Computed values

Al2O3/GaN(0001), added F atom (bonded to 2 Ga at 1.94 to 2.04 Å with an angle of 123°; 1.8 Å into the GaN from the interface at the Ga face (0001) of GaN) at an N vacancy with added 2 F (charge +1; 1.1 Å into the GaN from the interface at the Ga face (0001) of GaN) in a stack
functional: hybrid DFT (HSE06)
remark: one small model of the interface; the glass has partly ordered; includes a wider rearrangement of the stack
F IAO charge (ground state): -0.46 e

amorphous Al2O3 on amorphous InGaZnO4, added F atom (bonded to 3 Al at 1.92 to 2.08 Å; 1.3 Å into the amorphous Al2O3 from the interface) at W on Ga's site with added F (charge +2; at the interface) in a stack
functional: hybrid DFT (HSE06)
remark: one small model of the interface; includes a wider rearrangement of the stack; atoms move off their sites
F IAO charge (ground state): -0.49 e